According to DFT-PBEsol, a sheet of HfPtS4 has a cell length a of 3.572 Å, a length of lattice vector b of 5.864 Å, a mean nearest-neighbour distance of 2.430 Å, a thickness between the outermost atoms of 2.958 Å and an average distance from Pt to its 6 nearest neighbors of 2.409 Å.
According to hybrid DFT (HSE06), the zincblende boron phosphide (110) surface (F4̄3m, no. 216) (9.6 Å film) has a valence band maximum below the vacuum level of 6.1 eV.
According to DFT-PBE, Hf substituting for Sc in YSc2N3 (P-3m1) (1 in 8) has a near-Fermi-level density of states (DOS, window half-width ≈ 0.4 eV) of 0.082 states/eV per atom.
At the PBE+D3 level, the GaInPAs (112̄0) surface (P3m1, no. 156) (4.1 Å film) (remark: doubtful: it includes the strain energy of another functional's geometry) shows a surface energy σ of 0.6 J m⁻².
At the DFT-PBE level, a neutral vacant N site (next to 1 Al) in Al₂GaYN₄ (P3m1, no. 156) (32-atom cell) shows a total magnetic moment per cell of 0.999 μB and a largest atomic spin magnetic moment of 0.171 μB.
According to SevenNet-l3i5 (machine-learned potential), the WSiC₂ (112̄0) surface (P6₃mc, no. 186) (7.7 Å film) has a surface energy σ of 2.6 J m⁻².
According to MEAM (force field), the L12 NiFe₃ (111) surface (Pm3̄m, no. 221) (8.0 Å film) has a surface energy σ of 2.0 J m⁻².
At the hybrid DFT (HSE06) level, a Zr substitutional on Nb in lithium niobite (LiNbO₂) (under +1% of biaxial strain in the (0001) plane, 1 in 8) (remark: doubtful: the moment doesn't fit the electron count, so bands are partly filled on this k-mesh) shows a theoretical largest E_g near the Fermi energy of 1.494 eV, a theoretical energy of the lowest unoccupied state relative to the highest occupied state of 0.000 eV, a total magnetic moment per cell of 0.777 μB and a largest atomic spin magnetic moment of 0.122 μB.
At the DFT (r2SCAN) level, a Se substitutional on S in ordered Ta₀.₅Nb₀.₅S₄ (P422, no. 89) (12.5% Se) shows a cell length a of 5.587 Å, a lattice constant c of 6.196 Å, an avg. dopant–NN distance of 2.323 Å and a volumetric strain based on volume per atom of 2.571 %.
At the DFT (r2SCAN) level, a neutral Co vacancy (site 1 of 2) in TiMoCo6 (P-6m2) (24-atom cell) shows a near-Fermi-level density of states (DOS, window half-width ≈ 0.4 eV) of 1.006 states/eV per atom.
At the DFT (r2SCAN) level, Nb₃C₂ (P4/mbm, no. 127) shows a calculated density of 8.290 g/cm³, a mean nearest-neighbour distance of 2.316 Å, a cell length a of 6.179 Å, a lattice constant c of 3.176 Å and an average nearest-neighbor distance for carbon atoms of 2.308 Å.
According to DFT-PBEsol, the double perovskite TiLa₂MgO₆ (010) surface (11.1 Å film) has a surface energy σ of 1.2 J m⁻².